DFT results

Formula & Symmetry & System & Functional & Remark & Result \\
\hline
TaW3(100) slab & Immm & 9.5 Å film & DFT (LDA) & - & density of states N(E) averaged over approximately EF ± 0.2 eV 0.818 states/eV per atom \\
Au9CuIn2 & P4/mmm & neutral In vacancy, 24-atom cell & DFT-PBEsol & - & density of states N(E) averaged over approximately EF ± 0.4 eV 0.315 states/eV per atom \\
In3GaAl3P7 & Imm2 & neutral Li_i center, 28-atom cell & DFT-HSE06 & - & calculated largest gap near EF 2.020 eV; calculated HOMO-LUMO energy gap ΔEHL 0.000 eV \\
Sc3RhGaAl2SnGe & Pm & - & DFT-PBEsol & - & density of states N(E) averaged over approximately EF ± 0.4 eV 0.367 states/eV per atom; modulus of rigidity (Hill average) 68.06 GPa; isotropic Young's modulus in the Voigt–Reuss–Hill (VRH) scheme 167.5 GPa; maximum zone-centre vibrational frequency of the computational cell 357.2 cm^-1; energy of mixing ΔE_mix (reference states: Sc3RhGaAl2Ge2 and Sc3RhGaAl2Sn2, both in space group Amm2) 7.826 meV per atom; νH 0.230 \\
TaWMo2C4 & P3m1 & neutral Ta vacancy, 32-atom cell & DFT-r2SCAN & - & density of states N(E) averaged over approximately EF ± 0.4 eV 0.220 states/eV per atom \\
Ca3Pd2Au7 & C2/m & Sr_Ca center (20-fold site), 1 in 9 & DFT-PBEsol & - & density of states N(E) averaged over approximately EF ± 0.4 eV 0.377 states/eV per atom \\
L12 TiIr3 & - & - & HISS & - & density of states N(E) averaged over approximately EF ± 0.2 eV 0.426 states/eV per atom; ⟨vF⟩ 5.982 10⁵ m/s \\
SrSn2Te3(010) slab & C2/m & 13.7 Å film & DFT-HSE06 & - & conduction band minimum below the vacuum level 4.6 eV \\
HfZr3VN5(110) slab & I4mm & 6.7 Å film & HSE12s & not the ground state & calculated energy band gap 0.0 eV \\
InGaNAs & Pmm2 & neutral Ga vacancy, 32-atom cell, from the pure elements & r²SCAN+SOC & doubtful: it includes the strain energy of another functional's geometry & formation energy E_f 1.7 eV \\
InGaTeS5 & P1 & - & DFT-PBEsol & doubtful: it relaxed to a cell whose proportions differ from the given one's by over 8% & speed of sound (longitudinal, polycrystalline) 2.744 km s⁻¹; transverse sound velocity vt of the polycrystalline aggregate 1.580 km s⁻¹; θD^el 175.9 K \\
Bi4Te3SeS2 & Cm & - & SCAN+rVV10 & doubtful: it includes the strain energy of another functional's geometry & ΔHf -0.3 eV/atom \\
BaRhPt2Ga4 & R-3m & neutral Vac_Pt center, 32-atom cell, from the pure elements & MS-B86bl & doubtful: it includes the strain energy of another functional's geometry & formation energy E_f 2.1 eV \\
Ba2Au6AgZn(010) slab & C2/m & 6.9 Å film & HSE12s & doubtful & density of states N(E) averaged over approximately EF ± 0.2 eV 0.274 states/eV per atom \\
Zr2CoGa(010) slab & P21/m & 3.7 Å film & DFT (LDA) & doubtful: it includes the strain energy of another functional's geometry & surface energy per unit area 2.1 J m⁻² \\
V6WMo & Amm2 & - & DFT-HSE06 & - & density of states N(E) averaged over approximately EF ± 0.4 eV 0.889 states/eV per atom \\